We ran r2SCAN on the copper germanide Cu5Ge (space group C2/m) and found that its lattice constant a is 8.098 Å, its lattice constant b is 3.687 Å and its lattice constant c is 5.123 Å.

In the lab, bulk PdSn (B31, Pnma) shows a band gap of 0 eV (a metal, no gap). We ran r²SCAN+SOC on a (11-20) slab of PdSn intermetallic (space group P63/mmc) (4.1-Å-thick slab) and found that its theoretical band gap is 0.00 eV.

We ran r²SCAN+SOC on Hf2Pt12AlGa intermetallic (space group I4/mmm) and found that its formation energy is -0.85 eV per atom.

When S2SeTe3Ti3 (space group R3) is calculated with MS-B86bl (remark: doubtful: it includes the strain energy of another functional's geometry), the formation energy is -0.99 eV per atom.